Calculated properties

Calculations on LiSr2YTe4 (P2/m) with r2SCAN+rVV10 yield a distance to the next valence band of 0.00 eV.
Calculations on trigonal AgHgRhF₆ (P-31c) with DFT-r2SCAN yield a distance to the next valence band of 0.00 eV.